TiNbNi$_2$Zn$_2$ (P$\bar{3}$m1, trigonal) (-1% [1$\bar{1}$00] uniaxial strain) was studied in r2SCAN, where its volume per atom equals 13 Å3/atom.

NaH2I (Pmmn) was studied in r2SCAN (remark: doubtful: two programs disagree under PBEsol), where its volume per atom equals 26 Å3/atom.

Within PET-OMat-S (machine-learned potential), Co$_8$RhPt (P4/m, tetragonal) is found to have an E$_{form}$ of 0.0 eV per atom.

SnGe$_4$O$_9$ (C2, monoclinic) was studied in AM05 (remark: doubtful: it includes the strain energy of another functional's geometry), where its E$_{form}$ equals -1.4 eV per atom.

Within r2SCAN, In$_2$C$_3$ (C2/m, monoclinic) is found to have an E$_{form}$ of 0.7 eV per atom.

Within HSE06, LiLa2AuO2Se2 (P-4m2) (+2.4% biaxial strain in the (001) plane, other dimensions held) is found to have a calculated energy band gap of 2.0 eV.

Ca2FeCo3Si4 (C222) was studied in PBEsol+SOC (remark: doubtful: it includes the strain energy of another functional's geometry), where its enthalpy of mixing ΔH$_{mix}$ from the I4/mmm end members CaFe$_2$Si$_2$ and CaCo$_2$Si$_2$ equals -19.55 meV atom⁻¹.

Within PBEsol, ordered Mg$_{0.5}$Cd$_{0.25}$Zn$_{0.25}$O (Cm, monoclinic) is found to have a minimum optical phonon frequency ω$_{min}$ at the Γ point (imaginary modes negative) of 71.79 cm^-1, a one-third of the trace of the high-frequency dielectric tensor of 4.148 and a zero-frequency electronic refractive index (directional average) of 2.037.

BaCd2CuO4 (Amm2) was studied in HSE06, where its electronic density of states near the Fermi level (within about 0.4 eV) equals 0.220 states/eV per atom and its highest phonon frequency at q = 0 for the cell used in the calculation equals 621.7 cm^-1.

ordered BeCd$_{0.5}$Hg$_{0.5}$Se$_2$ (I$\bar{4}$, tetragonal) was studied in r2SCAN, where its volume per atom equals 22 Å3/atom.

Within PBEsol, TaRhPt$_2$ (P4/mmm, tetragonal) is found to have an electronic density of states near the Fermi level (within about 0.2 eV) of 0.273 states/eV per atom, a mean Fermi velocity ⟨v$_F$⟩ of 3.522 10⁵ m/s, an isotropic shear modulus μ (Hill approximation) of 143.1 GPa, a polycrystalline Young's modulus (Hill) of 369.9 GPa, a second-order elastic constant C$_{11}$ of 441.0 GPa and a second-order elastic constant C$_{12}$ of 228.1 GPa.

Within B1WC, Cs$_2$CaCd$_2$Se$_4$ (C2/m, monoclinic) is found to have a calculated minimum direct band gap of 2.442 eV.